Calculated properties

As3Fe4PSe4 [P-1], P-1 order with 40% unlike pairs | HSE06 | density: 7.303 g/cm³ | mean distance to the nearest neighbour: 2.310 Å | lattice constant a: 6.412 Å | lattice constant b: 8.180 Å | lattice constant c: 8.223 Å